Simulation summary

| formula | system | theory | remark | reaction threshold energy from thermochemistry at 0 K [eV] |
|---|---|---|---|---|
| gas-phase ion-pair formation e⁻ + ZnMe(hfac) → Zn(hfac)⁻ + CH3⁺ + e⁻ | hfac: hexafluoroacetylacetonato | ωB97M-V//ωB97X-D3(BJ) | not checked against measurements | 10.52 |
| gas-phase dissociative electron attachment e⁻ + ZrCl3(OSiMe3) → ZrCl3 + OSiMe3⁻ | - | ωB97M-V//ωB97X-D3(BJ) | not checked against measurements | 2.87 |
| gas-phase dissociative ionization e⁻ + ZrF4(SMe2) → ZrF4 + Me2S⁺ + 2 e⁻ | - | ωB97M-V//ωB97X-D3(BJ) | not checked against measurements | 9.28 |
| gas-phase dissociative ionization e⁻ + AlMe3(PH3) → AlMe2(PH3) + CH3⁺ + 2 e⁻ | - | PBE0-D3(BJ)//ωB97X-D3(BJ) | not checked against measurements | 13.34 |
| dissociative electron attachment to gas-phase Ir(NO) giving NO⁻ and Ir | - | PBE0-D3(BJ)//ωB97X-D3(BJ) | not checked against measurements; includes a large, rough spin-orbit shift | 2.46 |
| dissociative electron ionization of gaseous C5F10O to a weakly bound CF3C(O)C(CF3)2⁺ complex plus F and 2e⁻ | parent molecule: perfluoro(3-methyl-2-butanone) | r2SCAN-D4//ωB97X-D3(BJ) | - | 12.04 |
| electron-induced heterolytic dissociation C2F5COF → CF2CFO⁻ + CF3⁺ in the gas phase | parent molecule: pentafluoropropionyl fluoride | ωB97M-V//ωB97X-D3(BJ) | not checked against measurements | 10.49 |
| gas-phase ion-pair formation e⁻ + Ru(chd)(CO)3 → Ru(chd)(CO)2⁻ + CO⁺ + e⁻ | chd: 1,3-cyclohexadiene | r2SCAN-D4//ωB97X-D3(BJ) | not checked against measurements | 14.36 |